Q: What does TASK give for substitutional aluminum on the silicon site in the vicinity of the polar-face 4H-SiC/SiO₂ interface (within the 4H-SiC layer, 1.4 Å from its C-polar (0001̄) face adjoining SiO₂ at interface 2, site bonded to 4 C) (remark: one site in one model; one charge is only metastable; includes a wider rearrangement of the stack; the same calculation in HSE06 missed its lab check)?
A: The Et − Ev (+1/0), 4H-SiC is -1.38 eV.